First-principles data

[r²SCAN] TiCoCu4 (F-43m), using the ZrCoCu4 cell parameters (remark: doubtful): DOS near EF (about ±0.2 eV) = 0.699 states/eV per atom, spin polarization ratio near the Fermi energy = -8.93 %, maximum local spin moment = 1.942 μB
[revTPSS] TaWAl6 (C2/m): DOS near EF (about ±0.2 eV) = 0.407 states/eV per atom